Computed values

| formula | system | functional | remark | result |
|---|---|---|---|---|
| a shorted capacitor of polar (Pca21) Hf0.5Zr0.5O2 (001) between W(110) electrodes | 8 cation planes thick, ordered alloy, bcc W strained to fit the film, abrupt single-domain model, polarization counted from cubic fluorite, with 1/2 H added for each outermost cation at its top interface, polarized away from the top interface, at the interface that the polarization points away from | r2SCAN+rVV10 | not checked against measurements | distance from the film's outermost cations to the electrode's first plane 2.84 Å; buckling of the electrode's first plane 0.28 Å; Bader charge of the nearer half of the electrode 4.51 e/nm²; mean Bader charge of the film's outermost H -0.48 e; mean Bader charge of the film's outermost O -1.25 e; greatest height of the film's H beyond its outermost cations 1.70 Å |
| a shorted capacitor of polar (Pca21) Hf0.5Zr0.5O2 (001) between Mo(110) electrodes | 8 cation planes thick, ordered alloy, bcc Mo strained to fit the film, abrupt single-domain model, polarization counted from cubic fluorite, with 1/2 O added and 1/2 H added for each outermost cation at its top interface, polarized away from the top interface, at the interface that the polarization points toward | r2SCAN+rVV10 | not checked against measurements; the film reconstructed here | distance from the film's outermost cations to the electrode's first plane 2.57 Å; buckling of the electrode's first plane 0.31 Å; Bader charge of the nearer half of the electrode 0.38 e/nm²; mean Bader charge of the film's outermost O -1.26 e; greatest height of the film's O beyond its outermost cations 1.10 Å |